Within DFT-LDA, InB4N2As3 (space group R3m) is found to have a calculated band gap of 0.00 eV.
Within r²SCAN, Bi1 Cu1 Sn1 (space group #166) is found to have a cell length a of 4.450 angstrom, a cell parameter along the c axis of 25.70 angstrom, a mass per unit volume of 8.843 g/cc, an avg. NN distance r_NN of 2.748 angstrom, a shortest Sn–neighbor distance in the first coordination shell of 2.694 angstrom and a longest Sn–neighbour distance in the first coordination sphere of 2.818 angstrom.